Simulation summary

[Ba(OH)(H<sub>2</sub>O)<sub>7</sub>]⁺ in aqueous solution (distorted dodecahedral, singlet) was studied in ωB97M-V/SMD//B3LYP-D4 with no outer waters, where its energy of the highest occupied molecular orbital equals -9.893 eV, its lowest unoccupied molecular orbital (LUMO) energy (state may be diffuse) equals 0.272 eV, its gas-to-solution transfer energy (continuum solvent model) equals -356.0 kJ/mol and its molecular dipole moment referenced to the center of mass equals 10.80 D.

the aqueous species Pb(C<sub>2</sub>H<sub>3</sub>N<sub>3</sub>)(H<sub>2</sub>O)<sub>5</sub>²⁺ (distorted pentagonal pyramidal, singlet, ligand bound by 1 ring N, protonated at ring N; ligand, in any protonation state: 1,2,4-triazole) was studied in ωB97M-V/SMD//B3LYP-D4 with no outer waters, where its energy of the highest occupied molecular orbital equals -10.577 eV, its lowest unoccupied molecular orbital (LUMO) energy (state may be diffuse) equals 0.497 eV, its gas-to-solution transfer energy (continuum solvent model) equals -852.4 kJ/mol and its molecular dipole moment referenced to the center of mass equals 5.82 D.

[MoO<sub>2</sub>(OH)(H<sub>2</sub>O)<sub>3</sub>]⁺ in aqueous solution (distorted octahedral structure, 2S + 1 = 1) was studied in ωB97M-V/SMD//B3LYP-D4 with no outer waters, where its energy of the highest occupied molecular orbital equals -11.496 eV, its lowest unoccupied molecular orbital (LUMO) energy (state may be diffuse) equals -0.545 eV, its gas-to-solution transfer energy (continuum solvent model) equals -426.1 kJ/mol and its molecular dipole moment referenced to the center of mass equals 16.25 D.

the aqueous [HfCl(H<sub>2</sub>O)<sub>7</sub>]³⁺ ion (triangular dodecahedral, 2S+1 = 1) was studied in ωB97M-V/SMD//B3LYP-D4 with no outer waters, where its energy of the highest occupied molecular orbital equals -11.136 eV, its lowest unoccupied molecular orbital (LUMO) energy (state may be diffuse) equals 0.207 eV, its gas-to-solution transfer energy (continuum solvent model) equals -1954.4 kJ/mol and its molecular dipole moment referenced to the center of mass equals 16.92 D.

aqueous [Sn(C2H6O7P2)(OH)2(H2O)2] (octahedral, singlet, ligand bound by 2 phosphoryl O, protonated at alcohol O and phosphoryl O ×2; ligand, in any protonation state: 1-hydroxyethane-1,1-diphosphonate) was studied in ωB97M-V/SMD//B3LYP-D4 with no outer waters, where its energy of the highest occupied molecular orbital equals -9.968 eV, its lowest unoccupied molecular orbital (LUMO) energy (state may be diffuse) equals 0.133 eV, its gas-to-solution transfer energy (continuum solvent model) equals -207.1 kJ/mol and its electric dipole moment (μ) equals 14.74 D.

[Co(C<sub>2</sub>F<sub>3</sub>O<sub>2</sub>)(H<sub>2</sub>O)<sub>5</sub>]⁺ in aqueous solution (octahedral, quartet, ligand bound by 1 carboxyl O; ligand, in any protonation state: trifluoroacetate) was studied in ωB97M-V/SMD//B3LYP-D4 with no outer waters, where its energy of the highest occupied molecular orbital equals -10.355 eV, its lowest unoccupied molecular orbital (LUMO) energy (state may be diffuse) equals 0.433 eV, its gas-to-solution transfer energy (continuum solvent model) equals -395.3 kJ/mol and its molecular dipole moment referenced to the center of mass equals 23.10 D.

Within ωB97M-V/SMD//B3LYP-D4 with no outer waters, aqueous [Ce(C4H4O6)(H2O)6]²⁺ (square antiprismatic, singlet, ligand bound by 1 alcohol O and 1 carboxyl O, protonated at alcohol O and carboxyl O; ligand, in any protonation state: L-tartrate) is found to have an energy of the highest occupied molecular orbital of -10.110 eV, a lowest unoccupied molecular orbital (LUMO) energy (state may be diffuse) of -2.134 eV, a gas-to-solution transfer energy (continuum solvent model) of -1032.1 kJ/mol and a molecular dipole moment referenced to the center of mass of 28.80 D.

[Co(C<sub>4</sub>H<sub>5</sub>NO<sub>4</sub>)(H<sub>2</sub>O)<sub>3</sub>](aq) (octahedral, quartet, ligand bound by 1 amine N and 2 carboxyl O; ligand, in any protonation state: iminodiacetate) was studied in ωB97M-V/SMD//B3LYP-D4 with no outer waters, where its energy of the highest occupied molecular orbital equals -9.270 eV, its lowest unoccupied molecular orbital (LUMO) energy (state may be diffuse) equals 0.577 eV, its gas-to-solution transfer energy (continuum solvent model) equals -298.3 kJ/mol and its electric dipole moment (μ) equals 24.20 D.

the aqueous [MoCl<sub>3</sub>(OH)(H<sub>2</sub>O)<sub>2</sub>]⁻ ion (spin-3/2 octahedral complex) was studied in ωB97M-V/SMD//B3LYP-D4 with no outer waters, where its energy of the highest occupied molecular orbital equals -7.563 eV, its lowest unoccupied molecular orbital (LUMO) energy (state may be diffuse) equals 0.572 eV, its gas-to-solution transfer energy (continuum solvent model) equals -329.7 kJ/mol and its molecular dipole moment referenced to the center of mass equals 14.35 D.

Within ωB97M-V/SMD//B3LYP-D4 with no outer waters, [Zn(C<sub>2</sub>H<sub>7</sub>O<sub>7</sub>P<sub>2</sub>)(H<sub>2</sub>O)<sub>4</sub>]⁺ in aqueous solution (octahedral, singlet, ligand bound by 2 phosphoryl O, protonated at alcohol O and phosphoryl O ×3; ligand, in any protonation state: 1-hydroxyethane-1,1-diphosphonate) is found to have an energy of the highest occupied molecular orbital of -10.231 eV, a lowest unoccupied molecular orbital (LUMO) energy (state may be diffuse) of 0.350 eV, a gas-to-solution transfer energy (continuum solvent model) of -371.8 kJ/mol and a molecular dipole moment referenced to the center of mass of 15.19 D.

the aqueous [Ga(N<sub>2</sub>H<sub>5</sub>)(OH)(H<sub>2</sub>O)<sub>4</sub>]³⁺ ion (octahedral, singlet, ligand bound by 1 amine N, protonated at amine N; ligand, in any protonation state: hydrazine) was studied in ωB97M-V/SMD//B3LYP-D4 with no outer waters, where its energy of the highest occupied molecular orbital equals -11.517 eV, its lowest unoccupied molecular orbital (LUMO) energy (state may be diffuse) equals 0.135 eV, its gas-to-solution transfer energy (continuum solvent model) equals -1925.2 kJ/mol and its molecular dipole moment referenced to the center of mass equals 8.82 D.

Within ωB97M-V/SMD//B3LYP-D4 with no outer waters, [Zn(C<sub>8</sub>H<sub>4</sub>O<sub>4</sub>)(H<sub>2</sub>O)<sub>5</sub>](aq) (octahedral, singlet, ligand bound by 1 carboxyl O; ligand, in any protonation state: phthalate) is found to have an energy of the highest occupied molecular orbital of -9.114 eV, a lowest unoccupied molecular orbital (LUMO) energy (state may be diffuse) of 0.428 eV, a gas-to-solution transfer energy (continuum solvent model) of -251.6 kJ/mol and an electric dipole moment (μ) of 19.60 D.

S<sub>2</sub>O<sub>3</sub>²⁻ dissolved in water (singlet; ligand, in any protonation state: thiosulfate) was studied in ωB97M-V/SMD//B3LYP-D4 with no outer waters, where its energy of the highest occupied molecular orbital equals -7.742 eV, its lowest unoccupied molecular orbital (LUMO) energy (state may be diffuse) equals 0.965 eV, its gas-to-solution transfer energy (continuum solvent model) equals -891.0 kJ/mol and its molecular dipole moment referenced to the center of mass equals 1.03 D.

aqueous [Ga(NH2OH)(H2O)5]³⁺ (octahedral, singlet, ligand bound by 1 O on N, protonated at amine N; ligand, in any protonation state: hydroxylamine) was studied in ωB97M-V/SMD//B3LYP-D4 with no outer waters, where its energy of the highest occupied molecular orbital equals -11.622 eV, its lowest unoccupied molecular orbital (LUMO) energy (state may be diffuse) equals 0.106 eV, its gas-to-solution transfer energy (continuum solvent model) equals -1905.3 kJ/mol and its molecular dipole moment referenced to the center of mass equals 4.79 D.

[Ti(C<sub>6</sub>H<sub>5</sub>O<sub>3</sub>)(OH)<sub>3</sub>(H<sub>2</sub>O)](aq) (distorted octahedral, singlet, ligand bound by 1 carbonyl O and 1 phenolic O; ligand, in any protonation state: maltolate) was studied in ωB97M-V/SMD//B3LYP-D4 with no outer waters, where its energy of the highest occupied molecular orbital equals -8.640 eV, its lowest unoccupied molecular orbital (LUMO) energy (state may be diffuse) equals 0.288 eV, its gas-to-solution transfer energy (continuum solvent model) equals -129.4 kJ/mol and its electric dipole moment (μ) equals 13.53 D.

aqueous [Fe(CN)3(H2O)3] (octahedral, doublet, ligand bound by 3 C; ligand, in any protonation state: cyanide) was studied in ωB97M-V/SMD//B3LYP-D4 with no outer waters, where its energy of the highest occupied molecular orbital equals -10.731 eV, its lowest unoccupied molecular orbital (LUMO) energy (state may be diffuse) equals -1.002 eV, its gas-to-solution transfer energy (continuum solvent model) equals -202.7 kJ/mol and its electric dipole moment (μ) equals 19.50 D.